First-principles data

At the r2SCAN+rVV10 level, a vertically stacked bilayer of SnSSe over SnSe2 (SnSSe ordered Se-Sn-S from below) at the midway point between AbC AcB and AbC BaC stacking (stacking written from the bottom layer up, anion sites capitalized, lattice mismatch fully accommodated by strain) (remark: not checked against measurements) shows an energy difference relative to the AbC AcB stacking configuration of 20.24 meV per unit cell, a vertical distance between the nearest atomic planes of adjacent layers of 3.279 angstrom and a ΔV (top vacuum − bottom vacuum) of -298.9 mV.